Computed values

Within r2SCAN meta-GGA, tetragonal AsSiV (space group P4/nmm, no. 129) is found to have a Re εr at 633 nm wavelength of 22 and an imaginary relative permittivity (2nk) at 633 nm of 22.